* Dy3GaO6 in Cmc21: r2SCAN0 electronic permittivity 3.56, lowest optical vibration at Γ 77 cm⁻¹, highest vibration at Γ, with the longitudinal shift 715 cm⁻¹
* Hf2TaB6 in P6/mmm, #191: DFT-r2SCAN energy of formation -0.95 eV/atom